Simulation summary

A Sn-for-Sb substitution (Sn_{Sb}) (5-fold site) in La₂PtNi₄Sb₃ [C222] (1 out of 9) was studied in hybrid DFT (HSE06), where its ΔE_sub equals 0.70 eV. Within DFT (LDA), a Te-for-P substitution (Te_{P}) (next to 4 Ga) in Ga₂Al₄N₃P₃ [P3m1] (1 out of 12) (remark: doubtful: it includes the strain energy of another functional's geometry) is found to have a ΔE_sub of 1.75 eV. A Cd-for-Cu substitution (Cd_{Cu}) in La₈CoCu₂ [C2/m] (1 out of 6) was studied in hybrid DFT (HSE06), where its ΔE_sub equals -0.02 eV. Within DFT-PBEsol, a Te-for-Se substitution (Te_{Se}) in Pd₅HgSe [P4/mmm] (1 out of 4) is found to have a ΔE_sub of -0.13 eV. Cd substituting for Mg (next to 4 Ir, 4 Mg and 3 Si) in Mg3Ir2ZnSi2 [P3m1] (1 in 12) was studied in mBEEF (remark: doubtful: it includes the strain energy of another functional's geometry), where its ΔE_sub equals 0.58 eV. Within BEEF-vdW, a Cl-for-O substitution (Cl_{O}) (site 2 of 4) in IrBi₃O₇ [Cmcm] (1 out of 28) is found to have a ΔE_sub of 1.62 eV. Within optB88-vdW, a Bi-for-Ca substitution (Bi_{Ca}) in CsCaHF₂ [P4/mmm] (1 out of 6) (remark: doubtful: it includes the strain energy of another functional's geometry) is found to have a ΔE_sub of 6.69 eV. Within SG4, a Hf-for-Sc substitution (Hf_{Sc}) in ScBiO₄ [Cmmm] (1 out of 4) is found to have a ΔE_sub of -1.63 eV. A S-for-O substitution (S_{O}) in Ba₂FeNbO₆ [Fm3̄m] (1 out of 24) was studied in DFT (r2SCAN) (remark: not the ground state), where its ΔE_sub equals 3.73 eV. Within AM05, Sb substituting for S (site 3 of 4) in Cd6ZnS4Se3 [R3m] (1 in 12) (remark: doubtful: it includes the strain energy of another functional's geometry) is found to have a ΔE_sub of 2.81 eV. Within r2SCAN+D3(BJ), a Te-for-Se substitution (Te_{Se}) (site 2 of 5) in TaSn₄Se₁₀ [P3̄m1] (1 out of 30) is found to have a ΔE_sub of 0.65 eV. Cu substituting for Mg in Li2Mg2BiAs [P-4m2] (1 in 8) was studied in WC (remark: doubtful: it includes the strain energy of another functional's geometry), where its ΔE_sub equals 1.63 eV. Within DFT-PBEsol, a Bi-for-Sb substitution (Bi_{Sb}) in Hf₅CuSb₃ [P6₃/mcm] (1 out of 12) is found to have a ΔE_sub of 0.96 eV. A Ta-for-Ca substitution (Ta_{Ca}) in CaF₂ [Fm3̄m] (1 out of 8) was studied in PET-OMat-S+D3(BJ) (machine-learned potential), where its ΔE_sub equals 8.91 eV. Within optB88-vdW, Ag substituting for Pd in Ca2PtPdSn4 [Amm2] (1 in 4) (remark: doubtful: it includes the strain energy of another functional's geometry) is found to have a ΔE_sub of 1.23 eV. Within PET-OMAD-S (machine-learned potential), a Si-for-C substitution (Si_{C}) in MgLa₂CoC [P4/mmm] (1 out of 6) is found to have a ΔE_sub of 0.07 eV. Pb substituting for Ag (site 2 of 2) in MgAg2SnSe4 [I-4] (1 in 8) was studied in DFT (r2SCAN), where its ΔE_sub equals 0.53 eV. Within DFT (LDA), a C-for-N substitution (C_{N}) (next to 2 Ga, 3 Sc and 1 Y) in Y₃Sc₂GaN₆ [Cm] (1 out of 18) (remark: doubtful: it includes the strain energy of another functional's geometry) is found to have a ΔE_sub of 3.85 eV. Within DFT (r2SCAN), a Li-for-Ag substitution (Li_{Ag}) in Sr₂AgGa₃Al₄ [P4̄m2] (1 out of 4) is found to have a ΔE_sub of 0.15 eV. Within DFT (r2SCAN), a Fe-for-Co substitution (Fe_{Co}) in Ta₂CrCo₃ [R3̄m] (1 out of 12) is found to have a ΔE_sub of 0.30 eV. Within DFT (LDA), a Si-for-Ga substitution (Si_{Ga}) (5-fold site) in SrPtGa₃ [C2/c] (1 out of 18) (remark: doubtful: it includes the strain energy of another functional's geometry) is found to have a ΔE_sub of -0.16 eV. Within TPSS, an In-for-Si substitution (In_{Si}) in sinoite (Si₂N₂O) (1 out of 16) (remark: doubtful: it includes the strain energy of another functional's geometry) is found to have a ΔE_sub of 6.29 eV. A Ta-for-Nb substitution (Ta_{Nb}) in NbSi [P2₁3] (1 out of 16) was studied in DFT-PBEsol, where its ΔE_sub equals 0.03 eV. A Ce-for-Ca substitution (Ce_{Ca}) in orthorhombic perovskite CaTiO₃ (1 out of 8) was studied in DFT (r2SCAN) (remark: doubtful: it includes the strain energy of another functional's geometry), where its ΔE_sub equals -0.59 eV. Within DFT (r2SCAN), a W-for-Ti substitution (W_{Ti}) (next to 1 Pd and 13 Ti) in Ti₄Pd [I4/mmm] (1 out of 20) is found to have a ΔE_sub of -0.36 eV. A Zr-for-Pd substitution (Zr_{Pd}) in B2 PdAl (1 out of 16) was studied in MS-PBEl (remark: doubtful: it includes the strain energy of another functional's geometry), where its ΔE_sub equals 2.39 eV. Within DFT-PBEsol, a Sb-for-S substitution (Sb_{S}) (site 3 of 3) in MgCdSSe [P3m1] (1 out of 9) is found to have a ΔE_sub of 3.50 eV. Al substituting for Hg (next to 1 S and 3 Se) in Cd4Hg2S5Se [P3m1] (1 in 6) was studied in MACE-MPA-0+D3(BJ) (machine-learned potential), where its ΔE_sub equals -1.60 eV. Within DFT (r2SCAN), an In-for-Ga substitution (In_{Ga}) in BaGaAl [P4/nmm] (1 out of 8) is found to have a ΔE_sub of 0.16 eV. Within hybrid DFT (HSE06), a Sc-for-Zr substitution (Sc_{Zr}) (next to 8 In, 1 Mg and 3 Zr) in MgZr₅In₆ [P1̄] (1 out of 10) is found to have a ΔE_sub of -0.22 eV. Within hybrid DFT (HSE06), Nb substituting for Cu in L12 PdCu3 [Pm-3m] (1 in 24) (remark: doubtful: it includes the strain energy of another functional's geometry) is found to have a ΔE_sub of 0.10 eV. Within DFT-PBEsol, Cd substituting for Mg in SrMgAl4 [P-3m1] (1 in 9) (remark: doubtful) is found to have a ΔE_sub of 0.37 eV.